First-principles data

[DFT-r2SCAN] Mg2SiO4 [I-42d]: lowest zone-center optical phonon frequency (negative if imaginary) = 98.35 cm-1, orientationally averaged electronic relative permittivity εr,∞ = 2.662, long-wavelength refractive index n∞ averaged over polarisation directions = 1.631, linear birefringence (e-ray index minus o-ray index) = -0.009 [experimental value: Mg2SiO4 (forsterite, Pnma): size of the birefringence = 0.035 (at 589 nm); Mg2SiO4 (olivine): refractive index = 1.651 (at 589 nm, mean index)]
[DFT-PBEsol] Ta3RuVN5 [P3m1]: lowest zone-center optical phonon frequency (negative if imaginary) = -174.5 cm-1